We ran DFT (PBEsol) on Cu incorporated on the Au sublattice in AsAuC$_2$Ti$_4$ in P$\bar{6}$m2, no. 187 (1 in 4) and found that its substitution energy is 1.02 eV.